We ran PBEsol+DMFT on AuCuBr6 (R-3) and found that its maximum PM-phase persistent d-shell moment is 0.000 μB and its largest instantaneous d-electron local moment is 0.239 μB.
We ran PBEsol+DMFT on HfCuF6 (R-3m, No. 166) (in the HfAgF6 lattice) and found that its maximum PM-phase persistent d-shell moment is 0.957 μB and its largest instantaneous d-electron local moment is 0.981 μB.